Simulation summary

Q: What does LDA on r2SCAN+rVV10 geometries give for a shorted capacitor of wurtzite Al0.86Sc0.14N (0001) between WSi2(110) electrodes (8 cation planes thick, ordered alloy with zigzag chains of the rarer cation, tetragonal WSi2 strained to fit the film, abrupt single-domain model) (remark: not checked against measurements; the electrode is strained by up to 7.7%; an electrode reconstructed)?
A: The out-of-plane electric field in the film (negative when opposite to the polarization) is 2.1 MV/cm.

Task: estimate the RPBE on r2SCAN+rVV10 geometries result for a shorted capacitor of polar (Pca21) Hf0.5Zr0.5O2 (001) between Au(110) electrodes (8 cation planes thick, ordered alloy, fcc Au strained to fit the film, abrupt single-domain model, polarization counted from cubic fluorite) (remark: not checked against measurements; the electrode is strained by up to 6.0%; an electrode reconstructed).
Answer: out-of-plane electric field in the film (negative when opposite to the polarization) 0.4 MV/cm

Q: What does RPBE on r2SCAN+rVV10 geometries give for a ferroelectric o-phase (Pca21) Hf<sub>0.5</sub>Zr<sub>0.5</sub>O<sub>2</sub> (001) layer between two grounded O-terminated IrO<sub>2</sub> (100) contacts (8 cation planes thick, ordered alloy, rutile IrO2 strained to fit the film, abrupt single-domain model, polarization counted from cubic fluorite, with 1 O added for each outermost cation at its top interface, polarized toward the top interface) (remark: not checked against measurements; carriers spilled into the film in r2SCAN+rVV10, so barriers and fields reflect a pinned band edge, not the interface)?
A: The out-of-plane electric field in the film (negative when opposite to the polarization) is 7.4 MV/cm.

Q: What does PBEsol on r2SCAN+rVV10 geometries give for a ferroelectric o-phase (Pca21) Hf<sub>0.5</sub>Zr<sub>0.5</sub>O<sub>2</sub> (001) layer between two grounded Ta-terminated TaN (111) contacts (8 cation planes thick, ordered alloy, rock-salt TaN strained to fit the film, abrupt single-domain model, polarization counted from cubic fluorite, with 1/2 O removed and 1/2 N added for each outermost cation at its top interface, polarized toward the top interface) (remark: not checked against measurements; an electrode reconstructed; a band edge is near the Fermi level in r2SCAN+rVV10, so carriers may spill into the film)?
A: The out-of-plane electric field in the film (negative when opposite to the polarization) is -3.3 MV/cm.

Q: What does LDA on r2SCAN+rVV10 geometries give for the Mo/o-ZrO<sub>2</sub>/Mo stack in short circuit ((001)-oriented Pca2_1 film, (110)-oriented metal) (8 cation planes thick, bcc Mo strained to fit the film, abrupt single-domain model, polarization counted from cubic fluorite, with 1/2 H added for each outermost cation at its top interface, polarized toward the top interface) (remark: not checked against measurements)?
A: The out-of-plane electric field in the film (negative when opposite to the polarization) is -0.4 MV/cm.

Q: What does RPBE on r2SCAN+rVV10 geometries give for the W/o-Hf<sub>0.5</sub>Zr<sub>0.5</sub>O<sub>2</sub>/W stack in short circuit ((001)-oriented Pca2_1 film, (110)-oriented metal) (8 cation planes, ordered cation sublattice, film's in-plane lattice imposed on bcc W, abrupt monodomain model, top interface with Y on all outermost cation sites and a deficit of 1/2 O per such site, P (from cubic fluorite) pointing away from the bottom interface) (remark: not checked against measurements)?
A: The out-of-plane electric field in the film (negative when opposite to the polarization) is -1.7 MV/cm.

Q: What does TASK on r2SCAN+rVV10 geometries give for the W/o-ZrO<sub>2</sub>/W stack in short circuit ((001)-oriented Pca2_1 film, (110)-oriented metal) (8 cation planes thick, bcc W strained to fit the film, abrupt single-domain model, polarization counted from cubic fluorite, with 1/2 O added for each outermost cation at its top interface, polarized toward the top interface) (remark: not checked against measurements)?
A: The out-of-plane electric field in the film (negative when opposite to the polarization) is -1.6 MV/cm.

Task: estimate the PBEsol on r2SCAN+rVV10 geometries result for a ferroelectric o-phase (Pca21) HfO<sub>2</sub> (001) layer between two grounded Hf-terminated HfN (111) contacts (8 cation layers, rock-salt HfN strained to match the film, abrupt interfaces, single domain, polarization referenced to cubic fluorite) (remark: not checked against measurements; the electrode is strained by up to 5.8%).
Answer: out-of-plane electric field in the film (negative when opposite to the polarization) 4.1 MV/cm